DFT results

beta-gallium oxide, complex formed by N at the O position and Ti at the Ga position
functional: PBE0
remark: at or just beyond a band edge in HSE06
transition level above valence band (0/-1): 4.59 eV
transition level below conduction band (0/-1): 0.32 eV

Ba2 F10 Mg3 [C2/m, #12], H interstitial
functional: HSE06 hybrid DFT
transition level above valence band (+1/-1): 6.26 eV
transition level below conduction band (+1/-1): 3.23 eV